{"compound": "non-crystalline In–Ga–Zn oxide with [In]:[Ga]:[Zn] = 2:2:1", "system": "O atom (bonded to 2 In and 2 Zn; 2.51 Å from the defect) at interstitial H (charge -1; as a hydroxyl; nearest metals Ga at 2.4 Å, In at 2.4 Å, Zn at 2.5 Å, Zn at 2.7 Å and In at 3.1 Å)", "method": "r2SCAN meta-GGA", "remark": "such values missed their lab check; a learned potential made the glass; metals trap two of the electrons, and in HSE06 such forms are almost never as stable as charge +1; includes a lasting rearrangement of the glass", "nuclear quadrupole coupling constant C_Q of ¹⁷O [MHz]": 3.33, "asymmetry parameter η of the electric field gradient tensor": 0.76}
{"compound": "a-InGaZnO4 obtained at a quenching rate of 270 K ps⁻¹", "system": "O atom (of a hydroxyl; neighbours In at 2.17 Å (which has 6 O), In at 2.19 Å (3 O); H at 1.048 Å; 1.05 Å from the defect) at interstitial H (charge -1; as a hydroxyl; nearest metals Ga at 2.2 Å, In at 2.6 Å, In at 2.6 Å, Zn at 2.9 Å and In at 3.4 Å)", "method": "r2SCAN meta-GGA", "remark": "such values missed their lab check; a learned potential made the glass; it may ionize in a larger cell; metals trap two of the electrons, and in HSE06 such forms are almost never as stable as charge +1", "nuclear quadrupole coupling constant C_Q of ¹⁷O [MHz]": 3.46, "asymmetry parameter η of the electric field gradient tensor": 0.71}
{"compound": "gas-phase dissociative ionization e⁻ + GaCl(NMe2) → GaCl + NMe2⁺ + 2 e⁻", "method": "ωB97M-V//ωB97X-D3(BJ)", "remark": "not checked against measurements; a ground state's spin is unsure; the ion is taken intact, though it has a lower isomer", "reaction threshold energy from thermochemistry at 0 K [eV]": 9.56}
{"compound": "bare m-ZrO2(-111) surface", "system": "ordered monolayer of the thiol C8H18S (R-SH → RS* + H*, R = octyl, H* on a surface anion)", "method": "BEEF-vdW on rev-vdW-DF2 geometries", "remark": "not checked against measurements; a small difference, which magnifies errors; at one density or more, protons moved, so the layer isn't quite the equation's product", "ΔE per added molecule (2.25 → 4.51 molecules/nm², ΔE < 0 favorable) [eV]": -0.7}
{"compound": "the aqueous cleavage of the Ge-S bond of Ge(OH)3-SGeH3 (a cluster model of sulfur-passivated germanium) by HF", "system": "3 further explicit waters, etchant at 1 mol/L, associative path", "method": "ωB97M-V/SMD//B3LYP-D4", "remark": "this method missed its lab check; a lower path may exist", "free energy of activation ΔG_act (25 °C, max. rise from reactants or any prior minimum) [kJ/mol]": 79.9, "lg(k/s⁻¹) per bond from Eyring theory at 25 °C and c(etchant) = 1 mol/L": -1.2, "decimal logarithm of the second-order Eyring rate coefficient per bond in dm³ mol⁻¹ s⁻¹ at 25 °C and infinite dilution": -1.2}
{"compound": "H3O⁺-assisted Ge–Si bond oxidation by H2O2 in aqueous solution for the GeH2(SiH3)-SiH3 cluster model of SiGe", "system": "3 more explicit waters, c(etchant) = 1 mol/L, etchant preassembled, oxidation in one step", "method": "ωB97M-V/SMD//B3LYP-D4", "remark": "this method missed its lab check; the change with temperature is unreliable; probably too high, as this functional overestimates saddles with a long O-O bond; ωB97M-V's barriers for Ge and SiGe are far above those from measured etch rates", "free energy of activation ΔG_act (80 °C, max. rise from reactants or any prior minimum) [kJ/mol]": 152.9, "log10(k_Eyring/s⁻¹) per bond at 80 °C with 1 mol/L pre-associated etchant": -9.7}
{"compound": "bare C54-TiSi2(001)", "system": "reaction AcOH → OAc* + H* (by O-H scission, with further changes of bonds; AcOH = acetic acid), 1.57 nm² cell", "method": "optB88-vdW//r²SCAN+rVV10", "remark": "r2SCAN+rVV10 missed its lab check on barriers; includes a rearrangement of the surface; its electronic state is in doubt; other bonds change too; the slab has a lower form", "activation barrier from the adsorbed state [eV]": 0.85}
{"compound": "quartz (SiO2)", "space_group": "P3221, no. 154", "system": "phosphorus interstitial migration, path: the lowest for long-range travel along one line, charge -1", "method": "r2SCAN meta-GGA", "remark": "not checked against measurements", "migration energy [eV]": 1.35}
{"compound": "indium gallium oxide (amorphous, 1 In per 1 Ga)", "system": "In atom (bonded to 6 O at 2.08 to 2.23 Å), pristine structure from quench run 1", "method": "LAK on r²SCAN geometries", "remark": "such values missed their lab check, which had only other elements; a learned potential made the glass", "¹¹⁵In nuclear quadrupole coupling constant (C_Q) [MHz]": -107}
{"compound": "ScRhSi", "space_group": "Pnma, no. 62", "system": "r2SCAN-relaxed structure, b < a < c", "method": "r²SCAN + spin-orbit coupling", "ρλ along the a axis at constant λ [×10⁻¹⁶ Ω m²]": 35.4, "resistivity–mean free path product for transport along b, constant-λ approximation [×10⁻¹⁶ Ω m²]": 18.8, "ρλ along the c axis at constant λ [×10⁻¹⁶ Ω m²]": 28.0, "ρλ product (constant mean free path, from the direction-averaged conductivity) [×10⁻¹⁶ Ω m²]": 25.6}
{"compound": "CH2CHCCH adsorbed on CoSi2(110) exposing both Co and Si atoms", "method": "detailed balance with unit sticking on optB88-vdW//rev-vdW-DF2", "remark": "the same calculation in rev-vdW-DF2 missed its lab check on binding energies", "log10(kd/s⁻¹) for desorption at 200 °C": -9.2, "log10(kd/s⁻¹) for desorption at 300 °C": -4.3, "log10(kd/s⁻¹) for desorption at 400 °C": -0.8}
{"compound": "α-phase Al2O3(0001) surface after hydroxylation, with an areal density of bridging OH of 15.3 nm⁻²", "system": "reaction O-AlMe(OiPr)* → O-AlHMe* + Me2C=O (β-hydride elimination; following O-H* + AlMe2(OiPr) → O-AlMe(OiPr)* + CH4; the grafted Al is bonded to one O and one OH of the surface), 1.37 nm² supercell", "method": "RPBE//r²SCAN+rVV10", "remark": "not checked against measurements", "reaction energy including product desorption [eV]": 1.62, "reaction energy with products still adsorbed [eV]": 1.60, "energy cost of desorbing the gaseous product from the surface [eV]": 0.02}